First-principles data

formula & symmetry & method & lattice constant a [Å] & lattice constant c [Å] \\
\hline
CdZn5S6 & P3m1, no. 156 & DFT (PBE) & 3.899 & 19.26 \\